Formula, Space group, Case, Functional, Remark, Result
baddeleyite-type HfO₂, -, "silicon–oxygen complex (Si_{Hf}–Oᵢ), charge +1, spin 1/2, about C1 symmetry, nucleus: O with 1 O at 1.32 Å and 2 Hf at 2.20 to 2.53 Å, 1.32 Å from the atom with the most spin", PBEsol on HSE06 geometries, -, isotropic ¹⁷O hyperfine constant A_iso -11.5 MHz; ¹⁷O dipolar hyperfine coupling T (A∥ = a_iso + 2T) -51.9 MHz; ¹⁷O NQCC -14.4 MHz; Voronoi atomic spin population ρ 0.303 electrons
4H-SiC, -, "oxygen–oxygen complex (Oᵢ–Oᵢ), 4H polytype, charge +1, spin 1/2, about Cs symmetry, nucleus: O with 1 C at 1.42 Å and 1 Si at 1.58 Å, part of the defect, 2.27 Å from the atom with the most spin", DD-PBE0 on HSE06 geometries, this charge is never the stable one, isotropic ¹⁷O hyperfine constant A_iso -55.8 MHz; ¹⁷O dipolar hyperfine coupling T (A∥ = a_iso + 2T) -5.11 MHz; ¹⁷O NQCC -8.40 MHz; Voronoi atomic spin population ρ 0.037 electrons
α-quartz SiO₂, -, "carbon–tin complex (CO–SnSi), charge +1, spin 1/2, about C1 symmetry, nucleus: O with 1 Si at 1.61 Å and 1 Sn at 1.97 Å, 2.83 Å from the atom with the most spin", DD-PBE0 on HSE06 geometries, this charge is never the stable one, isotropic ¹⁷O hyperfine constant A_iso -9.63 MHz; ¹⁷O dipolar hyperfine coupling T (A∥ = a_iso + 2T) -0.58 MHz; ¹⁷O NQCC -3.72 MHz; Voronoi atomic spin population ρ 0.009 electrons
theta-Al2O3, C2/m, "vacancy of Al, charge +1, spin 1, on the Al site with 4 O at a mean 1.77 Å, about C1 symmetry, nucleus: O with 4 Al at 1.80 to 2.04 Å, 2.63 Å from the atom with the most spin", DD-PBE0 on HSE06 geometries, the state is in doubt, isotropic ¹⁷O hyperfine constant A_iso -3.71 MHz; ¹⁷O dipolar hyperfine coupling T (A∥ = a_iso + 2T) -2.54 MHz; ¹⁷O NQCC -0.97 MHz; Voronoi atomic spin population ρ 0.026 electrons
sinoite (Si₂N₂O), -, "oxygen-on-nitrogen antisite defect (ON), charge -2, spin 1/2, about C1 symmetry, nucleus: O with 2 Si at 1.60 to 1.66 Å, 1.66 Å from the atom with the most spin", r²SCAN on HSE06 geometries, this charge is never the stable one; in a test radical the isotropic part was over 25% off the all-electron value, isotropic ¹⁷O hyperfine constant A_iso -31.8 MHz; ¹⁷O dipolar hyperfine coupling T (A∥ = a_iso + 2T) -4.32 MHz
cubic Y₂O₃, "Ia-3, no. 206", "vacancy on the yttrium sublattice (VY), charge +1, spin 1, on the Y site with 6 O at a mean 2.28 Å, about C1 symmetry, nucleus: O with 1 O at 1.32 Å and 2 Y at 2.58 to 2.62 Å, 3.84 Å from the atom with the most spin, mean of 2 alike", r²SCAN on HSE06 geometries, the state is in doubt; in a test radical the isotropic part was over 25% off the all-electron value, isotropic ¹⁷O hyperfine constant A_iso -34.4 MHz; ¹⁷O dipolar hyperfine coupling T (A∥ = a_iso + 2T) -41.0 MHz
InGaZnO₄, "P2/m, no. 10", "hafnium–vacancy complex (HfIn–VIn), Ga and Zn ordered in rows, charge -1, spin 1/2, on the In site with 6 O at a mean 2.19 Å and the In site with 6 O at a mean 2.19 Å, about C1 symmetry, nucleus: O with 1 Zn at 2.02 Å and 2 In at 2.23 Å, with the most spin", DD-PBE0 on HSE06 geometries, -, isotropic ¹⁷O hyperfine constant A_iso -50.3 MHz; ¹⁷O dipolar hyperfine coupling T (A∥ = a_iso + 2T) -133 MHz; ¹⁷O NQCC -14.6 MHz; Voronoi atomic spin population ρ 0.927 electrons
beta-Ga2O3, C2/m, "vacancy of Ga, charge 0, spin 1/2, on the Ga site with 4 O at a mean 1.84 Å, about C1 symmetry, nucleus: O with 3 Ga at 1.84 to 1.92 Å, 2.56 Å from the atom with the most spin", DD-PBE0 on HSE06 geometries, this charge is never the stable one, isotropic ¹⁷O hyperfine constant A_iso -4.85 MHz; ¹⁷O dipolar hyperfine coupling T (A∥ = a_iso + 2T) -2.68 MHz; ¹⁷O NQCC 6.90 MHz; Voronoi atomic spin population ρ 0.013 electrons
cubic In₂O₃, -, "nitrogen–silicon complex (NO–SiIn), charge +1, spin 1/2, on the In site with 6 O at a mean 2.19 Å, about C1 symmetry, nucleus: O with 4 In at 2.16 to 2.18 Å, 2.77 Å from the atom with the most spin", r²SCAN on HSE06 geometries, this charge is never the stable one; in a test radical the isotropic part was over 25% off the all-electron value, isotropic ¹⁷O hyperfine constant A_iso -9.85 MHz; ¹⁷O dipolar hyperfine coupling T (A∥ = a_iso + 2T) -5.36 MHz
hexagonal GeO₂, -, "nitrogen-on-oxygen substitution (NO), charge 0, spin 1/2, about C1 symmetry, nucleus: O with 2 Ge at 1.74 Å, 2.96 Å from the atom with the most spin", DD-PBE0 on HSE06 geometries, -, isotropic ¹⁷O hyperfine constant A_iso -3.62 MHz; ¹⁷O dipolar hyperfine coupling T (A∥ = a_iso + 2T) -1.16 MHz; ¹⁷O NQCC -7.70 MHz; Voronoi atomic spin population ρ 0.006 electrons
rutile TiO₂, "P4₂/mnm, no. 136", "vacancy on the titanium sublattice (VTi), charge -3, spin 1/2, about C1 symmetry, nucleus: O with 3 Ti at 1.93 to 2.01 Å, 2.66 Å from the atom with the most spin", hybrid DFT (HSE06), this charge is never the stable one, isotropic ¹⁷O hyperfine constant A_iso -4.71 MHz; ¹⁷O dipolar hyperfine coupling T (A∥ = a_iso + 2T) -3.60 MHz; Voronoi atomic spin population ρ 0.019 electrons; PAW-sphere s spin population of the atom 0.001 electrons; integrated p spin density inside the atomic PAW sphere 0.017 electrons
MgO, -, "phosphorus-on-oxygen substitution (PO), charge +2, spin 1/2, about C2 symmetry, nucleus: O with 1 P at 1.74 Å and 4 Mg at 2.07 to 2.26 Å, 1.74 Å from the atom with the most spin", DD-PBE0 on HSE06 geometries, this charge is never the stable one, isotropic ¹⁷O hyperfine constant A_iso -3.27 MHz; ¹⁷O dipolar hyperfine coupling T (A∥ = a_iso + 2T) -7.80 MHz; ¹⁷O NQCC -8.98 MHz; Voronoi atomic spin population ρ 0.041 electrons